Calculated properties

Q: What does r2SCAN meta-GGA give for Ba2 O1 Te1 (#129) ((001)-plane biaxial strain: -3%, cell clamped out of plane)?
A: The effective mass of electrons is 0.37 mₑ.

Task: estimate the r²SCAN+D3(BJ) result for alpha-ruthenocene (C10H10Ru) (shear strain of +4.5% between the [100] and [001] directions).
Answer: effective mass of electrons 1.38 mₑ

Task: estimate the r²SCAN+rVV10 result for As1 Ge1 H1 K2 (#11).
Answer: effective mass of electrons 0.19 mₑ

Task: estimate the rev-vdW-DF2 result for C5 N4 (#161) (ε_biax = +2% in the (11-20) plane) (remark: doubtful).
Answer: effective mass of electrons 2.34 mₑ

Task: estimate the r2SCAN meta-GGA result for SrCu2O2 (I41/amd) (+3% biaxial strain in the (100) plane) (remark: doubtful).
Answer: effective mass of electrons 1.29 mₑ

Task: estimate the DFT (PBEsol) result for Al2 Ge1 S1 (#122) (P = 4 GPa).
Answer: effective mass of electrons 0.28 mₑ

Task: estimate the r²SCAN+D3(BJ) result for C2H4N2Se2 (#14) (at the lattice parameters of C2H4N2S2).
Answer: effective mass of electrons 1.09 mₑ

Task: estimate the r2SCAN meta-GGA result for Ag2 Cd1 S2 Se2 Si1 (#5) (ε_biax = -0.8% in the (001) plane).
Answer: effective mass of electrons 0.17 mₑ